{"formula": "the reaction Si3H8* → SiH3SiH2SiH2* + H* on Co/Si-terminated CoSi(100) precovered with 1.9 (Cp) per nm²", "case": "1.56 nm² cell", "xc": "optB88-vdW//rev-vdW-DF2", "remark": "the same calculation in rev-vdW-DF2 missed its lab check on clean surfaces' barriers; the clean surface's cell may differ in width; the clean surface's value is doubtful", "change in transition-state energy from the clean surface, with both energies relative to the gas [eV]": 0.41}
{"formula": "zinc-blende GaP", "case": "substitutional Cd impurity at the Ga site neighboring a substitutional Si impurity at the Ga site, net charge 0 e", "xc": "r2SCAN", "remark": "such values missed their lab check, which had only other elements; one k-point can split like atoms by about 0.3 eV", "initial-state shift in P 2p core-electron binding energy (ΔCEBE) from its perfect-crystal value, for a single atom 1.4 Å from the defect center [eV]": -0.02, "initial-state contribution to the P 2p XPS binding-energy shift from the pristine crystal, averaged over 2 atoms 3.0 Å from the defect centre [eV]": 0.44, "initial-state contribution to the P 2p XPS binding-energy shift from the pristine crystal, averaged over 2 atoms 3.2 Å from the defect centre [eV]": -0.47, "initial-state contribution to the Ga 2p XPS binding-energy shift from the pristine crystal, averaged over 2 atoms 3.3 Å from the defect centre [eV]": 0.05, "initial-state contribution to the Ga 2p XPS binding-energy shift from the pristine crystal, averaged over 2 atoms 3.4 Å from the defect centre [eV]": 0.01, "initial-state shift in P 2p core-electron binding energy (ΔCEBE) from its perfect-crystal value, for a single atom 4.0 Å from the defect center [eV]": 0.42}
{"formula": "silicon vacancy close to the Si(001)/Al2O3 interface", "case": "8.6 Å into the Si from interface 2, the lower (001) face of Si against Al2O3, at a site bonded to 4 Si", "xc": "TASK", "remark": "one site in one model; a nearby site is lower; a lower state of another sort isn't counted; not converged with the cell's size; the same calculation in HSE06 missed its lab check", "(-1/-2) charge transition level above the Si VBM [eV]": 0.79}
{"formula": "Co", "sg": "P63/mmc", "case": "shear plane (11-20), shear direction [0001], remaining stresses zero", "xc": "RPBE", "true shear stress at a shear strain of 1.4% [GPa]": 1.27, "true shear stress at a shear strain of 3.5% [GPa]": 3.11, "true shear stress at a shear strain of 7% [GPa]": 5.83, "true shear stress at a shear strain of 10.5% [GPa]": 7.78}
{"formula": "the reaction H2* → 2 H* on Ir(211) precovered with 9.1 O per nm²", "case": "1.09 nm² cell", "xc": "r2SCAN+rVV10//rev-vdW-DF2", "remark": "the same calculation in rev-vdW-DF2 missed its lab check on clean surfaces' barriers; the layer has a lower arrangement that the search missed; the search may have missed a lower arrangement of the layer; the saddle is mainly another motion than the bond's breaking; the clean surface's value is doubtful; the top lies below the separated reactants or products", "change in transition-state energy from the clean surface, with both energies relative to the gas [eV]": -0.13}
{"formula": "diamond cubic Si", "sg": "Fd-3m", "case": "N on Si's site next to interstitial Ni, net spin 1 μB at charge 0 and 0 μB at charge -1", "xc": "HSE06", "remark": "such barriers missed their lab check, and real ones can be far lower", "classical e⁻ capture barrier (CCD curve crossing, q_initial = 0) [eV]": 0.59, "Marcus barrier height for electron trapping at the defect with charge 0 [eV]": 0.50, "nonradiative hole capture barrier in the Marcus approximation, charge state -1 before capture [eV]": 0.25}
{"formula": "near-interfacial O_i defect in an a-La2O3/a-SiO2 stack", "case": "2.7 Å into the amorphous La2O3 from interface 1, bonded to 2 La + 1 O at charge 0, bonded to 3 La + 1 Si at charge -2, Fermi level at the VBM of amorphous La2O3, against O2 molecules", "xc": "HISS", "remark": "one site in one model; not checked against measurements", "defect formation energy E_f for q = 0 [eV]": -0.06, "defect formation energy E_f for q = -1 [eV]": 2.24}
{"formula": "cubic SrTiO3", "sg": "Pm-3m", "case": "substitutional Sc impurity at the Sr site", "xc": "DD-RSH-CAM", "remark": "less sure for a partly filled d or f shell; this method missed its lab check", "E(+1/0) - E_VBM [eV]": 3.88, "donor ionization energy (+1/0) [eV]": 0.39}
{"formula": "reaction MoH2Cp2* → MoH2(cyclo[CCHCHCHCH])(Cp)* + H* on Si-terminated tetragonal MoSi2(112) precovered with 3.6 N(CH3)2 per nm²", "case": "slab area 1.65 × 10⁻¹⁴ cm² per cell", "xc": "r2SCAN+rVV10//rev-vdW-DF2", "remark": "the same calculation in rev-vdW-DF2 missed its lab check on clean surfaces' barriers", "forward activation barrier from the adsorbed reactant [eV]": 1.36, "apparent activation energy relative to the gas-phase reactant [eV]": 0.65}
{"formula": "amorphous In-Ga-Zn-O (In:Ga:Zn = 1:3:6)", "case": "Ga atom (bonded to 4 O at 1.82 to 1.90 Å), sample 6, generated by quenching, no defect introduced", "xc": "HSE06 on r2SCAN geometries", "remark": "such values missed their lab check; a learned potential made the glass; the sign means little, as η is near 1", "⁷¹Ga C_Q [MHz]": -11.2}
{"formula": "HfZrO4", "sg": "Pc", "case": "substitutional Al impurity at the Hf site neighboring a substitutional F impurity at the O site, polar orthorhombic phase, Hf and Zr in alternate (001) planes, charge +1, spin 1/2, on the O site with 2 Hf and 1 Zr at a mean 2.11 Å, about C1 symmetry, nucleus: O with 2 Zr at 2.04 to 2.16 Å and 1 Hf at 2.05 Å, 2.7 Å from the atom with the most spin", "xc": "HSE06", "remark": "a lower, rearranged state exists", "l = 1 component of the spin population in the atom's PAW sphere [electrons]": 0.035}
{"formula": "Ni(iPr-dad)2 adsorbed on Ni/Si-terminated NiSi(111) precovered with 3.9 CH3 per nm²", "case": "1.54 nm² cell, iPr-dad: 1,4-diisopropyl-1,4-diazabutadiene", "xc": "rev-vdW-DF2", "remark": "this method missed its lab check on clean surfaces; it binds differently on the clean surface", "change in adsorbate binding energy from the clean surface (positive = weakened, negative = strengthened) [eV]": 0.96}
{"formula": "α-cristobalite SiO2(101) with 4.9 single silanols per nm²", "case": "Cl atom (in Cl4Ta; bonded to Ta) of the adsorbed product of the step O-H* + TaCl5 → O-TaCl4* + HCl, coverage 0.61 per nm²", "xc": "HSE06 ΔSCF on r2SCAN+rVV10 geometries", "remark": "not checked against measurements; the product may have lower forms", "ΔBE Cl 2p3/2 vs. gaseous TaCl5 reference averaged over 5 Cl atoms bonded to Ta [eV]": -0.56}
{"formula": "V2AlC", "sg": "P63/mmc", "case": "Ag diffusion by exchange with a vacancy, Al-site substitutional–vacancy pair, vacancy also on the Al site", "xc": "PBEsol on r2SCAN geometries", "remark": "the same calculation in r2SCAN missed its lab check", "Ea for diffusion at constant cv [eV]": 0.84}
{"formula": "α-Al2O3", "sg": "R-3c", "case": "substitutional F impurity at the O site neighboring a substitutional Y impurity at the Al site, charge 0, spin 1/2, about C1 symmetry, nucleus: F with 2 Al at 1.72 to 1.86 Å and 1 Y at 2.12 Å, part of the defect, 2.12 Å from the atom with the most spin", "xc": "DD-PBE0 on HSE06 geometries", "remark": "this charge is never the stable one", "¹⁹F isotropic hfc constant [MHz]": 562, "anisotropic ¹⁹F hyperfine constant b (A∥ = a + 2b) [MHz]": 82.6, "Voronoi atomic spin population ρ [electrons]": 0.115}
{"formula": "near-interfacial In_i defect in an a-HfO2/a-InGaZn4O7 stack", "case": "2.7 Å into the amorphous HfO2 from interface 1, bonded to 5 O at charge +3, bonded to 2 Hf + 3 O at charge +1, Fermi level at the VBM of amorphous InGaZn4O7, against tetragonal In", "xc": "r2SCAN", "remark": "one site in one model; not converged with the cell's size; not checked against measurements", "defect formation energy E_f for q = +3 [eV]": -6.06, "defect formation energy E_f for q = +2 [eV]": -2.44}